Compound & Space group & Theory & Lowest optical phonon frequency at Γ (imaginary shown as negative) [cm-1] \\
\hline
tetragonal Hf$_4$Rh$_3$Zn & I4/mmm & SevenNet-l3i5 (machine-learned potential) & -38.77 \\
tetragonal La$_2$Zn$_2$In & P4/mbm & PBEsol & 47.16 \\
Nb5Ge & Cmmm & PBEsol & 83.93 \\
tetragonal V$_3$Cr$_2$Ru & P4/mmm & PET-OMat-S (machine-learned potential) & 97.92 \\
orthorhombic Ti$_3$Ge & Cmcm & LDA & 137.1 \\
triclinic TiNb$_2$Mo$_6$ & P$\bar{1}$ & SevenNet-l3i5 (machine-learned potential) & 97.81 \\
tetragonal CaPdCuGa$_2$ & I$\bar{4}$m2 & PBEsol & 48.23 \\
hexagonal CoNi$_5$ & P$\bar{6}$m2 & PET-OMat-S (machine-learned potential) & 67.97 \\
orthorhombic Hf$_2$Co$_2$Zn & Immm & PET-OMat-S (machine-learned potential) & 114.7 \\
monoclinic SrY$_2$Ni$_4$Ga$_2$ & C2/m & MACE-MPA-0 (machine-learned potential) & 79.98 \\
tetragonal TaWMo$_2$ & P4/mmm & EAM (force field) & 112.0 \\
KAuBr3 & C2/m & PET-OMat-S+D3(BJ) (machine-learned potential) & 27.97 \\